DFT results

Sc2GaN3 in I4/mmm, -3.6% uniaxial strain along [001] by HSE06 hybrid DFT -> theoretical band gap 1.43 eV